First-principles data

Compound, System, Method, Widest C–Mo–N angle [degrees]
gaseous Mo(CO)4(N2), name: tetracarbonyl(dinitrogen)molybdenum, ωB97X-D3(BJ), 178